DFT results

In the lab, unstrained Pd0.5Co0.5 (alloy) shows a band gap of 0 eV (metallic, no gap). At the DFT (PBE) level, CoPd (Cmmm) (uniaxial [001] strain of +2%) shows a calculated E_gap of 0.0 eV. According to PBE+SOC, AlB5P6 (Cm) has a calculated E_gap of 0.3 eV. According to optB86b-vdW, GaAlSe3 (R-3) (remark: doubtful: the gap is so narrow that the bands may be crossed or inverted) has a calculated E_gap of 0.1 eV. At the DFT (PBEsol) level, Cs2PbCdCl6 (P4/mmm) shows a calculated E_gap of 1.0 eV.